| compound | symmetry | functional | V/N [A^3/atom] |
|---|---|---|---|
| Ni₃PdGe₂Si₂ | Pm, #6 | PBE | 14 |
| ordered Ge₀.₅Si₀.₅C | P-6m2, #187 | PET-OMAD-S+D3(BJ) (machine-learned potential) | 14 |